We ran r2SCAN+rVV10 on the (100) surface of Ni2InSn2 (No. 59) (4.4 Å film) and found that its surface energy per unit area is 1.0 J/m^2.
We ran HSE06 hybrid DFT on a Ba-on-Y substitution in YVO3 (No. 62) (25% Ba) and found that its calculated HOMO-LUMO gap is 0.581 eV, its net μ_spin per cell is 7 μB and its highest spin moment of any atom is 1.820 μB.
We ran r2SCAN meta-GGA on a Te-on-Cl substitution (site 1 of 2) in Rb4Cl3Br (No. 139) (1 in 15) and found that its net μ_spin per cell is 1 μB and its highest spin moment of any atom is 0.744 μB.
We ran DFT (PBEsol) on La6Al7 (No. 166) and found that its D(E) averaged from about 0.4 eV below to about 0.4 eV above EF is 0.727 states/eV per atom.
When the (110) surface of TiIrZnGa (No. 216) (10.8 Å film) is calculated with HSE06 hybrid DFT, the calculated VBM–CBM gap is 0.0 eV.
When an ultrathin sheet of YHBrI (No. 186) (3 layers) is calculated with optB88-vdW (remark: doubtful), the EA is 2.8 eV.
When the (10-10) surface of Y2Co3Ge (No. 194) (13.4 Å film) is calculated with HSE06 hybrid DFT, the net magnetization is 0.6 μ_B/atom.
We ran r2SCAN meta-GGA on the (010) surface of brookite TiO2 (Pbca) (13.8 Å film) and found that its surface energy per unit area is 1.2 J/m^2. Experiment gives TiO2 (brookite, Pbca) a mean surface energy of 1 J/m² (calorimetry).
When the (010) surface of SrPd2Al (No. 59) (10.3 Å film) is calculated with mBEEF (remark: doubtful), the D(E) averaged from about 0.2 eV below to about 0.2 eV above EF is 0.366 states/eV per atom.
When the (100) surface of Hf2N2O (No. 12) (4.4 Å film) is calculated with r2SCAN meta-GGA, the EA is 3.1 eV.
We ran r2SCAN meta-GGA on PtNi12Sb3 (No. 123) and found that its formation enthalpy is -0.1 eV per atom.
We ran HSE06 hybrid DFT on the (11-20) surface of Ti2InN (No. 160) (4.6 Å film) and found that its workfunction is 3.7 eV.
We ran r2SCAN meta-GGA on the (010) surface of Ga2SSeTe (No. 9) (10.3 Å film) and found that its surface energy per unit area is 0.6 J/m^2.
When a vanadium-on-Nb substitution (site 1 of 2) in NbC (No. 194) (1 in 24) is calculated with HSE06 hybrid DFT, the D(E) averaged from about 0.4 eV below to about 0.4 eV above EF is 0.329 states/eV per atom.
When the (11-20) surface of LuScO2 (No. 166) (8.6 Å film) is calculated with DFT-LDA, the workfunction is 2.9 eV.
When CrPt5 (No. 8) is calculated with DFT (PBEsol), the average distance between Pt and its 12 nearest neighbours is 2.757 Å.
When a neutral In monovacancy (4-fold site) in BaAuIn3 (No. 107) (25-atom cell) is calculated with DFT (PBEsol), the D(E) averaged from about 0.4 eV below to about 0.4 eV above EF is 0.457 states/eV per atom.
We ran SOGGA on the (010) surface of UFeSi (No. 62) (3.8 Å film) and found that its D(E) averaged from about 0.2 eV below to about 0.2 eV above EF is 1.428 states/eV per atom.
When Cl substituting for O in Ba2IrZnO6 (Fm-3m) (1 in 18) is calculated with DFT (PBEsol) (remark: not the ground state), the substitution energy is 1.7 eV.
We ran HSE06 hybrid DFT on BaSn2O3 (Pnna) and found that its calculated maximum bandgap in the neighbourhood of the Fermi energy is 1.502 eV and its calculated HOMO-LUMO gap is 1.502 eV.
We ran r2SCAN meta-GGA on Ca3RuFe2O9 (P-3m1) and found that its D(E) averaged from about 0.4 eV below to about 0.4 eV above EF is 0.182 states/eV per atom, its spin polarization near the Fermi level is -24.22 % and its highest spin moment of any atom is 3.228 μB.
We ran DFT (PBEsol) on Ti3MoGa2 (No. 65) and found that its wavenumber of the lowest-lying optical phonon at the Brillouin zone centre (negative if imaginary) is 99.57 cm-1.
We ran PET-OMAD-S (machine-learned potential) on the (010) surface of Ti2Ru (Cmcm) (19.8 Å film) and found that its surface energy per unit area is 2.3 J/m^2.
When the (110) surface of CoNiCuAl3 (P4mm) (8.1 Å film) is calculated with DFT (PBEsol), the D(E) averaged from about 0.2 eV below to about 0.2 eV above EF is 0.457 states/eV per atom, the spin polarization near the Fermi level is -8.75 % and the highest spin moment of any atom is 0.254 μB.